Simulation summary

1. Ti4SiC2As [P-6m2]: r2SCAN+SOC cell volume per atom 13.1 A^3/atom
2. tetragonal TaNi [P4/nmm, tetragonal], +1.5% biaxial strain in (001), no Poisson relaxation: PET-MAD-S 1.6 (machine-learned potential) strain energy E_s 8.990 meV per atom, average in-plane normal stress (+ tensile, − compressive) 6.511 GPa
3. TaS2 [R-3m], -0.8% biaxial strain in the (0001) plane: HSE06+D3(BJ) density of states within about 0.2 eV of the Fermi energy 0.373 states/eV per atom, Fermi velocity averaged over the Fermi surface 6.880 10⁵ m/s, strain energy E_s 1.814 meV per atom, average in-plane normal stress (+ tensile, − compressive) -1.977 GPa
4. W2Cu3Zn [P4/mmm], on the lattice of W2Ir3Zn: MS2 density of states within about 0.2 eV of the Fermi energy 0.414 states/eV per atom